We ran DFT-PBE on the (001) surface of FeTeS (space group P21/c) (8.9 Å film) (remark: doubtful) and found that its mean nearest-neighbor separation is 2.293 Å, its film thickness measured between the outermost atomic centers is 8.128 Å and its minimum interatomic distance is 2.124 Å. We ran DFT-PBE on the (111) surface of L12 Pt3Mn (space group Pm-3m) (6.8 Å film) and found that its vacuum work function is 5.2 eV. We ran DFT-PBE on tetragonal GaAl2NP2 (space group I-4m2, no. 119) and found that its theoretical bandgap is 0.4 eV. When the (110) face of rock-salt KCl (slab thickness = 11.0 Å) is calculated with HSE06@PBE, the theoretical lowest direct bandgap is 5.593 eV. As measured, bulk KCl (Fm-3m) has a band gap of 8.4 eV (direct).